* tetragonal TaNb₂ (I4/mmm, #139): r2SCAN meta-GGA 5d orbital population per Ta atom (occupied states) 3.9, centroid of the occupied Ta 5d PDOS (E_F = 0) -1.67 eV, 4d orbital population per Nb atom (occupied states) 4.3, centroid of the occupied Nb 4d PDOS (E_F = 0) -1.66 eV
* tetragonal Ti₂V₂Rh (I4/mmm, #139): r2SCAN meta-GGA 3d orbital population per Ti atom (occupied states) 2.9, centroid of the occupied Ti 3d PDOS (E_F = 0) -1.88 eV, 3d orbital population per V atom (occupied states) 4.0, centroid of the occupied V 3d PDOS (E_F = 0) -1.45 eV, 4d orbital population per Rh atom (occupied states) 8.3, centroid of the occupied Rh 4d PDOS (E_F = 0) -3.42 eV
* C4H7N3O3 (P21/c): r²SCAN+rVV10 2p orbital population per N atom (occupied states) 2.8, occupied N 2p band center relative to the valence band maximum -6.33 eV
* HfSb2 (Pnnm): r2SCAN meta-GGA 5d orbital population per Hf atom (occupied states) 3.2, centroid of the occupied Hf 5d PDOS (E_F = 0) -2.72 eV, 5s orbital population per Sb atom (occupied states) 1.6, centroid of the occupied Sb 5s PDOS (E_F = 0) -9.71 eV, 5p orbital population per Sb atom (occupied states) 3.4, centroid of the occupied Sb 5p PDOS (E_F = 0) -3.38 eV
* tetragonal ordered Sc₂Ga₂.₅Al₀.₅ (P4/m, #83): r2SCAN meta-GGA 3p orbital population per Al atom (occupied states) 2.3, centroid of the occupied Al 3p PDOS (E_F = 0) -3.13 eV
* tetragonal Sc₂TiCu (P4/mmm, #123): r2SCAN meta-GGA 3d orbital population per Sc atom (occupied states) 1.9, centroid of the occupied Sc 3d PDOS (E_F = 0) -1.31 eV, 3d orbital population per Ti atom (occupied states) 2.9, centroid of the occupied Ti 3d PDOS (E_F = 0) -0.76 eV, 3d orbital population per Cu atom (occupied states) 9.7, centroid of the occupied Cu 3d PDOS (E_F = 0) -3.31 eV
* monoclinic RbCdFeCl₅ (C2/c, #15): r²SCAN+U+rVV10 3p orbital population per Cl atom (occupied states) 5.7, occupied Cl 3p band center relative to the valence band maximum -2.46 eV
* tetragonal Mn₂Co₂RhIrAl₂ (P4̄m2, #115): r2SCAN meta-GGA 5d orbital population per Ir atom (occupied states) 8.2, centroid of the occupied Ir 5d PDOS (E_F = 0) -3.22 eV, 3p orbital population per Al atom (occupied states) 2.5, centroid of the occupied Al 3p PDOS (E_F = 0) -3.62 eV
* triclinic Ca₂Mn(BO₃)₂ (P1̄, #2): r²SCAN+U 3d orbital population per Mn atom (occupied states) 5.2, occupied Mn 3d band center relative to the valence band maximum -2.26 eV, 2p orbital population per B atom (occupied states) 1.1, occupied B 2p band center relative to the valence band maximum -5.77 eV, 2p orbital population per O atom (occupied states) 5.1, occupied O 2p band center relative to the valence band maximum -4.03 eV
* orthorhombic CeAg₂S₃ (Cmmm, #65): r2SCAN meta-GGA 4d orbital population per Ag atom (occupied states) 9.8, occupied Ag 4d band center relative to the valence band maximum -3.93 eV, 5d orbital population per Ce atom (occupied states) 2.1, 4f orbital population per Ce atom (occupied states) 1.1, occupied Ce 4f band center relative to the valence band maximum -1.64 eV, 3p orbital population per S atom (occupied states) 4.7
* triclinic Bi₃O₂(AsO₄)₂ (P1̄, #2): r2SCAN meta-GGA 6s orbital population per Bi atom (occupied states) 1.7, occupied Bi 6s band center relative to the valence band maximum -7.90 eV, 6p orbital population per Bi atom (occupied states) 1.2, occupied Bi 6p band center relative to the valence band maximum -3.60 eV, 4s orbital population per As atom (occupied states) 0.5, occupied As 4s band center relative to the valence band maximum -8.50 eV
* triclinic Ag₂CuCdCl₆ (P1, #1): r²SCAN+U 4d orbital population per Ag atom (occupied states) 9.9, occupied Ag 4d band center relative to the valence band maximum -1.58 eV, 3d orbital population per Cu atom (occupied states) 9.4, occupied Cu 3d band center relative to the valence band maximum -3.81 eV, 4d orbital population per Cd atom (occupied states) 10, occupied Cd 4d band center relative to the valence band maximum -7.65 eV
* rock-salt thorium mononitride (Fm3̄m, #225): r2SCAN meta-GGA 6d orbital population per Th atom (occupied states) 2.0, centroid of the occupied Th 6d PDOS (E_F = 0) -2.92 eV, 5f orbital population per Th atom (occupied states) 0.6, centroid of the occupied Th 5f PDOS (E_F = 0) -2.35 eV, 2p orbital population per N atom (occupied states) 3.9, centroid of the occupied N 2p PDOS (E_F = 0) -3.60 eV
* orthorhombic NbFeCoIr (Pmmm, #47): r2SCAN meta-GGA 5d orbital population per Ir atom (occupied states) 8.0, centroid of the occupied Ir 5d PDOS (E_F = 0) -3.53 eV
* LaYCu2O2S2 (P4mm): r2SCAN meta-GGA 3d orbital population per Cu atom (occupied states) 9.8, occupied Cu 3d band center relative to the valence band maximum -2.10 eV, 2p orbital population per O atom (occupied states) 4.8, occupied O 2p band center relative to the valence band maximum -3.62 eV, 3p orbital population per S atom (occupied states) 4.9, occupied S 3p band center relative to the valence band maximum -3.86 eV
* tetragonal La₂Ni₃ZnSn₄ (P4̄m2, #115): r2SCAN meta-GGA 5d orbital population per La atom (occupied states) 2.3, centroid of the occupied La 5d PDOS (E_F = 0) -2.38 eV, 4f orbital population per La atom (occupied states) 0.2, centroid of the occupied La 4f PDOS (E_F = 0) -1.54 eV, 3d orbital population per Ni atom (occupied states) 8.9, centroid of the occupied Ni 3d PDOS (E_F = 0) -1.71 eV
* tetragonal Ba₂Sr₂Pt (P4/mmm, #123): r2SCAN meta-GGA 5p orbital population per Ba atom (occupied states) 6.0, centroid of the occupied Ba 5p PDOS (E_F = 0) -14.17 eV, 5d orbital population per Pt atom (occupied states) 9.6, centroid of the occupied Pt 5d PDOS (E_F = 0) -2.87 eV
* monoclinic Pd₈GeP₂ (C2/m, #12): r2SCAN meta-GGA 3p orbital population per P atom (occupied states) 3.4, centroid of the occupied P 3p PDOS (E_F = 0) -5.44 eV
* hexagonal Fe₃GaAs (P6̄m2, #187): r2SCAN meta-GGA 4s orbital population per As atom (occupied states) 1.7, centroid of the occupied As 4s PDOS (E_F = 0) -11.75 eV, 4p orbital population per As atom (occupied states) 3.9, centroid of the occupied As 4p PDOS (E_F = 0) -4.08 eV
* rhombohedral Mg₉Si₅ (R3̄, #148): r2SCAN meta-GGA 3p orbital population per Si atom (occupied states) 4.3, occupied Si 3p band center relative to the valence band maximum -2.53 eV
* orthorhombic Y₃MgCu₂AgIn₂ (Amm2, #38): r2SCAN meta-GGA 5s orbital population per In atom (occupied states) 1.2, centroid of the occupied In 5s PDOS (E_F = 0) -5.87 eV, 5p orbital population per In atom (occupied states) 2.7, centroid of the occupied In 5p PDOS (E_F = 0) -2.30 eV
* tetragonal Ba₂Pd₃AuSb₄ (P4̄m2, #115): r²SCAN+rVV10 5p orbital population per Ba atom (occupied states) 6.0, centroid of the occupied Ba 5p PDOS (E_F = 0) -13.47 eV, 4d orbital population per Pd atom (occupied states) 9.4, centroid of the occupied Pd 4d PDOS (E_F = 0) -3.16 eV, 5d orbital population per Au atom (occupied states) 9.7, centroid of the occupied Au 5d PDOS (E_F = 0) -4.85 eV
* CrSO4·5H2O (P-1): r²SCAN+U+rVV10 2p orbital population per O atom (occupied states) 4.9, occupied O 2p band center relative to the valence band maximum -6.28 eV
* triclinic Ta₃Nb₈Pt₂ (P1̄, #2): r2SCAN meta-GGA 5d orbital population per Ta atom (occupied states) 3.9, centroid of the occupied Ta 5d PDOS (E_F = 0) -2.02 eV, 4d orbital population per Nb atom (occupied states) 4.3, centroid of the occupied Nb 4d PDOS (E_F = 0) -1.98 eV, 5d orbital population per Pt atom (occupied states) 8.7, centroid of the occupied Pt 5d PDOS (E_F = 0) -4.26 eV